We ran r²SCAN on HSE06 geometries on a F$_{\mathrm{i}}$ center in zincblende SiGe (an ordered alloy, charge 0, spin 1/2, about Cs symmetry, nucleus: Si with 4 Ge at 2.36 to 2.40 Å, 2.36 Å from the atom with the most spin, mean of 3 alike) (remark: this charge is never the stable one; the isotropic part lacks core polarization) and found that its Si-29 contact hyperfine constant is -82.0 MHz and its ²⁹Si anisotropic hyperfine parameter b (with A∥ = a + 2b) is -2.93 MHz.

When Al on Si's site next to a vacancy of Si in diamond cubic Si (Fd-3m) (charge -1, spin 1, about D3d symmetry, nucleus: Si with 3 Si at 2.35 to 2.41 Å and 1 Al at 2.76 Å, with the most spin, mean of 6 alike) is calculated with PBEsol on HSE06 geometries (remark: the ground state is unsure; the isotropic part lacks core polarization), the Si-29 contact hyperfine constant is -69.4 MHz and the ²⁹Si anisotropic hyperfine parameter b (with A∥ = a + 2b) is -7.50 MHz.